Computed values

FeMn4Nb5 (P4/mmm) by r2SCAN -> unscreened plasma energy of the conduction electrons 3.99 eV, lowest principal unscreened plasma frequency 3.64 eV, energy of the lowest plasmon mode 11.16 eV, solar absorptivity of the opaque material 39 %, VLT (10 nm film) 10 %, spectral extent of optical hyperbolicity 0.00 eV
Al2Cu5Si (I4/mmm) by r2SCAN -> unscreened plasma energy of the conduction electrons 7.49 eV, lowest principal unscreened plasma frequency 7.28 eV, energy of the lowest plasmon mode 17.39 eV, localized surface plasmon resonance quality factor −ε1/ε2 at 633 nm 1.1, solar absorptivity of the opaque material 27 %, VLT (10 nm film) 26 %
Ti3SiN (Cmcm) by r2SCAN -> unscreened plasma energy of the conduction electrons 3.41 eV, lowest principal unscreened plasma frequency 2.18 eV, energy of the lowest plasmon mode 16.94 eV, localized surface plasmon resonance quality factor −ε1/ε2 at 633 nm 0.02, solar absorptivity of the opaque material 45 %, VLT (10 nm film) 28 %
ZrSc2N (Immm) by r2SCAN -> unscreened plasma energy of the conduction electrons 3.41 eV, lowest principal unscreened plasma frequency 2.73 eV, energy of the lowest plasmon mode 13.28 eV, localized surface plasmon resonance quality factor −ε1/ε2 at 633 nm 0.02, solar absorptivity of the opaque material 47 %, VLT (10 nm film) 32 %